BaCaMnO4 [I4mm] (+1.5% uniaxial strain along [001], other dimensions held) was studied in PBEsol+DMFT, where its largest persistent d-electron local moment in the paramagnet equals 2.929 μB and its largest instantaneous d-shell magnetic moment equals 3.135 μB.
C10H10F6ClN2P [#12] ([100], [010] shear strain component = +4.5%) was studied in HSE06+D3 (remark: doubtful: the differences between the cells may be largely numerical noise or rounding), where its computed electronic band gap equals 5.45 eV.
Within ωB97X, Cu3AgZn2Si2Te8 [#5] (+1% isotropic strain within the (010) plane) is found to have a computed electronic band gap of 5.10 eV.
HfSiC2 [P63mc] was studied in r2SCAN, where its electron effective mass m* equals 0.35 m_0.